- Y2RuNiZn (Imm2): TM (remark: doubtful: it includes the strain energy of another functional's geometry) formation enthalpy -0.35 eV per atom
- Ba1 Ca3 Sr1 Te5 (Cm, No. 8): AM05 (remark: doubtful: it includes the strain energy of another functional's geometry) formation enthalpy -1.65 eV per atom
- AlSeF (C2/m): LDA (remark: doubtful: it includes the strain energy of another functional's geometry) formation enthalpy -1.97 eV per atom
- Ga1 In1 N6 Sc4 (C2/m, No. 12): PBEsol formation enthalpy -1.32 eV per atom
- In3 Ru6 Ta1 Zr2 (Cmmm, No. 65): PBEsol formation enthalpy -0.35 eV per atom
- CaF2 (Pnnm): PET-MAD-S 1.6 (machine-learned potential) formation enthalpy -4.18 eV per atom [expt.: CaF2 (Fm-3m): formation enthalpy -1228 kJ/mol, or -4.2425 eV/atom (298 K)]
- lead diselenide (I4/mcm, No. 140): BEEF-vdW formation enthalpy -0.35 eV per atom
- Cl1 H1 Te1 Zr1 (R3m, No. 160): r2SCAN+D3(BJ) formation enthalpy -1.30 eV per atom
- Ta4ZnPd5 (Cmmm): PBEsol formation enthalpy -0.26 eV per atom
- Fe1 In1 Mn2 (P4/mmm, No. 123): PBEsol formation enthalpy 0.30 eV per atom
- Ba1 O6 Sb1 Sc1 Sr1 (Cm, No. 8): LDA (remark: doubtful: it includes the strain energy of another functional's geometry) formation enthalpy -3.11 eV per atom
- ScSi2 (Cmcm): r2SCAN formation enthalpy -0.52 eV per atom